First-principles data

Compound & System & Functional & Remark & Result \\
\hline
ordinary O atom close to the interface between amorphous Al$_{2}$O$_{3}$ and the underlying SnO(001) & 2.6 Å into the amorphous Al2O3 from interface 2, total charge +1, reaction: O-H → H on another O, sought towards the channel's middle & r2SCAN+rVV10 + transition-state theory with a kT/h prefactor & one path at one site in one model; not checked against measurements & log10(k$_{rev}$/s⁻¹) with zero-point energy correction at 125 °C -1.0; log10(k$_{rev}$/s⁻¹) with zero-point energy correction at 400 °C 4.9 \\
reaction Si(OH)$_{3}$-SiH$_{3}$ + HF$_{2}$⁻ (Si-Si cleavage, aqueous, Si cluster model) & extra explicit waters: 6, etchant: 1 M, mechanism: associative & r2SCAN-D4/SMD//B3LYP-D4 & this method missed its lab check & free energy of the adduct intermediate relative to the isolated reactants at 25 °C 30.0 kJ/mol \\